compound & system & theory & remark & Hf 4f7/2 XPS binding energy referred to the vacuum level of the surface before adsorption and calibrated to a single measured peak [eV] \\
\hline
bare (001) surface of monoclinic HfO$_{2}$ & surface Hf atom (bonded to 4 O, and to O of the adsorbate; 0.8 Å below the adsorbate-free surface's top heavy atom) beside intact adsorbed MoO2Cl2, surface coverage 0.95 nm⁻² & HSE06 ΔSCF on r2SCAN+rVV10 geometries & its lab check passed, but had no case like this; the surface is metastable, as it has a lower form; partly dissociated, with a bond stretched by over 18%; its calibration, in a metal, may not carry over; at best metastable, as a reacted form is lower; a bond of the surface opens; less sure for a transition metal in a compound & 21.98 \\